Calculated properties

compound & theory & calculated band gap [eV] & experimental value \\
\hline
tetragonal HfO$_{2}$ & v2-sregTM & 4.80 & HfO2 (amorphous): band gap 5.7 eV (electron energy loss spectroscopy) \\